{"compound": "Tl₃BiSb₂Te₆", "space_group": "C2/m, monoclinic", "method": "r²SCAN+rVV10", "magnitude of e²qQ/h at the Sb site [MHz]": 9.35, "maximum antimony nuclear quadrupole resonance (NQR) frequency [MHz]": 2.80}
{"compound": "HoIr3B2", "space_group": "P6/mmm", "method": "DFT-r2SCAN", "magnitude of e²qQ/h at the B site [MHz]": 0.315, "maximum boron nuclear quadrupole resonance (NQR) frequency [MHz]": 0.157}